Crystal & Method & Result \\
\hline
hexagonal Hf(0001) covered by tetragonal In(101) & r2SCAN+rVV10 & work of separation W$_{sep}$ 2.74 J m⁻²; minimum distance across the interface d$_{min}$ 3.08 Å; V$_{CPD}$ -0.67 eV \\
cubic K$_{3}$AuO(110) covered by hexagonal LiO(11$\bar{2}$0) & r2SCAN+rVV10 & work of separation W$_{sep}$ 0.80 J m⁻²; minimum distance across the interface d$_{min}$ 1.84 Å; interface dipole Δ 2.54 eV \\